According to r2SCAN, the orthorhombic LiZnPO4·H2O(110) surface (No. 33) (terminated by half a plane of Li2H4, with O beneath) has a filled surface states above valence top of 0.35 eV and a tensile surface stress averaged over directions of 0.0 N/m.
According to r2SCAN, the cubic Laves phase NbCo2(100) surface (Nb-terminated, with 2 Co beneath and, on the other side, terminated by 2 Co, with Nb beneath) has a mean surface energy of 2.77 J/m² and a mean tensile surface stress averaged over directions of 2.0 N/m.
At the HSE06 level, the (11-1) surface of K3CaHP2O8 (C2/m) (ending in half a plane of K over O, from the bulk band edges) shows an electron affinity of -1.04 eV.
According to HSE06, Al on Ti's site next to Mg on Ti's site in anatase TiO2 (I41/amd) has a binding energy (positive if they attract) (Al_Ti(-1) + Mg_Ti(-2) → Al_Ti–Mg_Ti(-3)) of -0.14 eV.
According to r2SCAN, the ThCr2Si2-type LaCo2Si2(001) surface (No. 139) (La-terminated, with Si beneath) has a work function of 2.34 eV.
At the r²SCAN+rVV10 level, the monoclinic Bi2In4S9(100) surface (No. 11) (BiS3-terminated, with BiIn beneath) shows a filled surface states above valence top of 0.77 eV, an empty surface states below conduction bottom of 0.76 eV and a tensile surface stress averaged over directions of 0.9 N/m.
At the PBE0 level, Zn on Sn's site next to Zn on Sn's site in rutile SnO2 (P42/mnm) (remark: the host may rearrange around Zn_Sn–Zn_Sn(+2); the host may rearrange around Zn_Sn–Zn_Sn(0)) shows a transition level above valence band (+2/0) of 0.44 eV.
According to r2SCAN, the monoclinic BaGe(AsO4)2(001) surface (No. 12) (terminated by half a plane of Ba, with O beneath, from the bulk band edges) has an electron affinity of 0.63 eV.
At the r²SCAN+rVV10 level, the monoclinic CdSnSbAs(110) surface (No. 9) (Sb-terminated, with Cd, Sb and Sn beneath) shows a work function of 4.24 eV.
According to r2SCAN, the (110) surface of Ir3Ge (I4/mcm) (ending in Ir2Ge2 over Ir and, on the other side, ending in Ir over 2 Ir) has a mean surface energy of 2.76 J/m² and a mean tensile surface stress averaged over directions of 2.6 N/m.
According to DD-RSH-CAM, a Ge-on-As substitution (GeAs) in monoclinic As2SeS2 (No. 14) (on the 4e position, fractional coordinates 0.29, 0.67, 0.98) has a transition level above valence band (+1/0) of 0.55 eV, a transition level below conduction band (+1/0) of 1.40 eV, a transition level above valence band (0/-1) of 0.92 eV and a transition level below conduction band (0/-1) of 1.04 eV.
According to HSE06, the Hf-N pair (HfGa–NO) in monoclinic Ga2O3 has a transition level above valence band (+3/+2) of 0.92 eV, a transition level below conduction band (+3/+2) of 3.26 eV, a transition level above valence band (+2/+1) of 1.34 eV, a transition level below conduction band (+2/+1) of 2.84 eV, a transition level above valence band (+1/0) of 1.69 eV and a transition level below conduction band (+1/0) of 2.49 eV.